Simulation summary

OH/H-terminated Si(100)-(2×1) (one of each per dimer, all OH on the same side of the dimer row), band of the rock of CH3 bonded to C (mixed with the rock of CH3 bonded to N; C-C stretch of CH3 bonded to C; the highest in wavenumber of 3 such; 4 modes per cell) at the reacting site after the step O-H* + Hf(NEtMe)4 → O-Hf(NEtMe)3* + HNEtMe, lateral cell size 1.2 nm² by r²SCAN+rVV10 (remark: the product may have lower forms) -> harmonic wavenumber (intensity-weighted mean) 1089 cm-1, harmonic wavenumber with D in place of H 886 cm-1
α-cristobalite SiO2(101) with 4.9 single silanols per nm², gain peak (mostly the O-H stretch of OH bonded to Si) in the infrared difference spectrum (after less before, reacting groups only, field normal to the surface, 20 cm-1 line width) of the step Hf-O-H* + HfCl4 → Hf-O-HfCl3* + HCl (earlier: HfCl4 binds at O-H and loses Cl as HCl, then H2O replaces the grafted group's Cl with OH, releasing HCl (three times)), 1.6 nm² cell by r²SCAN+rVV10 (remark: such values missed their lab check in r2SCAN+rVV10; the product may have lower forms) -> harmonic wavenumber 3780 cm-1